According to DFT (LDA), TaTiSi$_4$ (Amm2, no. 38) has a formation energy of -0.51 eV/atom.
According to DFT (r2SCAN), SrTi2HfO6 (R32) (remark: doubtful: it includes the strain energy of another functional's geometry) has a formation energy of -3.18 eV/atom.
According to PET-OMAD-S (machine-learned potential), GeSb$_2$Te$_4$ (R3m, no. 160) (remark: doubtful: it includes the strain energy of another functional's geometry) has a formation energy of -0.11 eV/atom. In experiments on GeSb2Te4 (layered tetradymite-like, R-3m), the formation enthalpy is -79.14 kJ/mol (298 K, silver-saturated, extrapolated from 455-505 K, EMF of galvanic cells).
According to DFT (PBEsol), Ti$_2$PbSrO$_6$ (P4/mmm, no. 123) has a formation energy of -2.81 eV/atom.
At the DFT (PBE) level, GaNbSr$_2$O$_6$ (Fm$\bar{3}$m, no. 225) shows a formation energy of -2.68 eV/atom.
According to PET-OMat-S (machine-learned potential), MoTaB$_4$ (P$\bar{6}$m2, no. 187) has a formation energy of -0.51 eV/atom.
At the rev-vdW-DF2 level, Ge$_2$SbAlSe$_5$ (P3m1, no. 156) shows a formation energy of -0.40 eV/atom.
According to PET-OMat-S (machine-learned potential), ZrTi3Si4 (Pmm2) has a formation energy of -0.53 eV/atom.
At the DFT (r2SCAN) level, ordered InP$_{0.5}$Sb$_{0.5}$ (P$\bar{4}$m2, no. 115) shows a formation energy of -0.26 eV/atom.
According to DFT (PBEsol), Ga$_4$Te$_2$SeS (Cm, no. 8) has a formation energy of -0.31 eV/atom.
At the SCAN level, Zn$_5$S$_2$Se$_2$Te (I$\bar{4}$m2, no. 119) (remark: doubtful: it includes the strain energy of another functional's geometry) shows a formation energy of -0.76 eV/atom.
At the WC level, Al$_2$NiRu (P4/mmm, no. 123) shows a formation energy of -0.70 eV/atom.